r2SCAN + a Boltzmann size-effect model run on C15 ScAl2, (111)-oriented single crystal, current in the (111) plane at 90° to [10-1], completely diffuse boundary scattering at the surfaces (remark: not checked against measurements; its bulk resistivity comes from a calculation that missed its lab check) finished: resistivity of a 5 nm wide square wire at 295 K = 44.0 μΩ·cm, resistivity of a 10 nm wide square wire at 295 K = 29.7 μΩ·cm, resistivity of a 20 nm wide square wire at 295 K = 22.5 μΩ·cm
r2SCAN + a Boltzmann size-effect model run on Ni2HfSi2 (I4/mmm, #139), (111)-oriented single crystal, current in the (111) plane at 90° to [1-10], completely diffuse boundary scattering at the surfaces (remark: not checked against measurements; its bulk resistivity comes from a calculation that missed its lab check) finished: resistivity of a 5 nm wide square wire at 295 K = 22.0 μΩ·cm, resistivity of a 10 nm wide square wire at 295 K = 15.3 μΩ·cm, resistivity of a 20 nm wide square wire at 295 K = 11.9 μΩ·cm
r2SCAN + a Boltzmann size-effect model run on BeTa2 (I4/mcm, #140), (110)-oriented single crystal, current in the (110) plane at 90° to [001], completely diffuse boundary scattering at the surfaces (remark: not checked against measurements; its bulk resistivity comes from a calculation that missed its lab check) finished: resistivity of a 5 nm wide square wire at 295 K = 66.0 μΩ·cm, resistivity of a 10 nm wide square wire at 295 K = 50.6 μΩ·cm, resistivity of a 20 nm wide square wire at 295 K = 43.0 μΩ·cm
r2SCAN + a Boltzmann size-effect model run on beta-AlLi, monocrystalline, zero surface specularity, mean over crystallographic orientations (remark: not checked against measurements; its bulk resistivity comes from a calculation that missed its lab check) finished: resistivity of a 5 nm wide square wire at 295 K = 126 μΩ·cm, resistivity of a 10 nm wide square wire at 295 K = 83.1 μΩ·cm, resistivity of a 20 nm wide square wire at 295 K = 60.8 μΩ·cm, resistivity of a 50 nm wide square wire at 295 K = 47.1 μΩ·cm
r2SCAN + a Boltzmann size-effect model run on bct In, (101) single crystal, transport along [010], fully diffuse surface scattering (p = 0) (remark: not checked against measurements) finished: resistivity of a 5 nm wide square wire at 295 K = 25.6 μΩ·cm, resistivity of a 10 nm wide square wire at 295 K = 17.4 μΩ·cm, resistivity of a 20 nm wide square wire at 295 K = 13.4 μΩ·cm
r2SCAN + a Boltzmann size-effect model run on L12 Ag3Mg (Pm-3m, #221), (001)-oriented single crystal, current in the (001) plane at 90° to [100], completely diffuse boundary scattering at the surfaces (remark: not checked against measurements; its bulk resistivity comes from a calculation that missed its lab check) finished: resistivity of a 5 nm wide square wire at 295 K = 19.8 μΩ·cm, resistivity of a 10 nm wide square wire at 295 K = 11.3 μΩ·cm, resistivity of a 20 nm wide square wire at 295 K = 7.04 μΩ·cm
r2SCAN + a Boltzmann size-effect model run on MoP (P-6m2), (0001) top surface, current in that plane and perpendicular to [11-20], single crystal with fully diffuse surfaces (remark: not checked against measurements; its bulk resistivity comes from a calculation that missed its lab check) finished: resistivity of a 5 nm wide square wire at 295 K = 38.0 μΩ·cm, resistivity of a 10 nm wide square wire at 295 K = 24.9 μΩ·cm, resistivity of a 20 nm wide square wire at 295 K = 18.3 μΩ·cm
RPBE + a Boltzmann size-effect model run on B2 RhMg, monocrystalline, zero surface specularity, mean over crystallographic orientations (remark: not checked against measurements; its bulk resistivity comes from a calculation that missed its lab check) finished: resistivity of a 5 nm wide square wire at 295 K = 20.9 μΩ·cm, resistivity of a 10 nm wide square wire at 295 K = 12.9 μΩ·cm, resistivity of a 20 nm wide square wire at 295 K = 8.84 μΩ·cm, resistivity of a 50 nm wide square wire at 295 K = 6.42 μΩ·cm
r2SCAN + a Boltzmann size-effect model run on Ta2Si (I4/mcm), (100) top surface, current along [001], single crystal with fully diffuse surfaces (remark: not checked against measurements; its bulk resistivity comes from a calculation that missed its lab check) finished: resistivity of a 5 nm wide square wire at 295 K = 45.7 μΩ·cm, resistivity of a 10 nm wide square wire at 295 K = 37.2 μΩ·cm, resistivity of a 20 nm wide square wire at 295 K = 32.6 μΩ·cm
PBEsol + a Boltzmann size-effect model run on L1₁-ordered CuPt, monocrystalline, zero surface specularity, mean over crystallographic orientations (remark: not checked against measurements; its bulk resistivity comes from a calculation that missed its lab check) finished: resistivity of a 5 nm wide square wire at 295 K = 22.6 μΩ·cm, resistivity of a 10 nm wide square wire at 295 K = 13.0 μΩ·cm, resistivity of a 20 nm wide square wire at 295 K = 8.09 μΩ·cm, resistivity of a 50 nm wide square wire at 295 K = 5.15 μΩ·cm
r2SCAN + a Boltzmann size-effect model run on V2AlC MAX phase (P63/mmc), (0001) top surface, current in that plane and perpendicular to [11-20], single crystal with fully diffuse surfaces (remark: not checked against measurements; its bulk resistivity comes from a calculation that missed its lab check) finished: resistivity of a 5 nm wide square wire at 295 K = 28.1 μΩ·cm, resistivity of a 10 nm wide square wire at 295 K = 21.0 μΩ·cm, resistivity of a 20 nm wide square wire at 295 K = 17.3 μΩ·cm
PBEsol + a Boltzmann size-effect model run on Pd2Be (I4/mmm), averaged over orientations, single crystal with fully diffuse surfaces (remark: not checked against measurements; its bulk resistivity comes from a calculation that missed its lab check) finished: resistivity of a 5 nm wide square wire at 295 K = 21.0 μΩ·cm, resistivity of a 10 nm wide square wire at 295 K = 12.5 μΩ·cm, resistivity of a 20 nm wide square wire at 295 K = 8.14 μΩ·cm, resistivity of a 50 nm wide square wire at 295 K = 5.43 μΩ·cm
r2SCAN with spin–orbit coupling + a Boltzmann size-effect model run on Heusler Rh2CuSn (Fm-3m), averaged over orientations, single crystal with fully diffuse surfaces (remark: not checked against measurements; its bulk resistivity comes from a calculation that missed its lab check) finished: resistivity of a 5 nm wide square wire at 295 K = 31.9 μΩ·cm, resistivity of a 10 nm wide square wire at 295 K = 18.7 μΩ·cm, resistivity of a 20 nm wide square wire at 295 K = 11.9 μΩ·cm, resistivity of a 50 nm wide square wire at 295 K = 7.58 μΩ·cm
PBEsol + a Boltzmann size-effect model run on NbS (P-6m2, #187), monocrystalline, zero surface specularity, mean over crystallographic orientations (remark: not checked against measurements; its bulk resistivity comes from a calculation that missed its lab check) finished: resistivity of a 5 nm wide square wire at 295 K = 33.2 μΩ·cm, resistivity of a 10 nm wide square wire at 295 K = 24.7 μΩ·cm, resistivity of a 20 nm wide square wire at 295 K = 20.6 μΩ·cm, resistivity of a 50 nm wide square wire at 295 K = 18.3 μΩ·cm
r2SCAN + a Boltzmann size-effect model run on Zr4Al3 (P6/mmm), (11-20) top surface, current in that plane and perpendicular to [0001], single crystal with fully diffuse surfaces (remark: not checked against measurements; its bulk resistivity comes from a calculation that missed its lab check) finished: resistivity of a 5 nm wide square wire at 295 K = 63.2 μΩ·cm, resistivity of a 10 nm wide square wire at 295 K = 46.7 μΩ·cm, resistivity of a 20 nm wide square wire at 295 K = 38.1 μΩ·cm
r2SCAN + a Boltzmann size-effect model run on NiMgGe (Pnma, #62), (001) single crystal, transport along [010], fully diffuse surface scattering (p = 0) (remark: not checked against measurements; its bulk resistivity comes from a calculation that missed its lab check) finished: resistivity of a 5 nm wide square wire at 295 K = 30.3 μΩ·cm, resistivity of a 10 nm wide square wire at 295 K = 21.4 μΩ·cm, resistivity of a 20 nm wide square wire at 295 K = 16.9 μΩ·cm